With r2SCAN+rVV10, we obtain for rhombohedral Li4Hf3S8 (space group No. 166) an electron band mass of 0.54 m₀.
With HSE06+D3, we obtain for orthorhombic Bi2TeO6 (space group No. 64) a ΔHf of -1.18 eV atom⁻¹.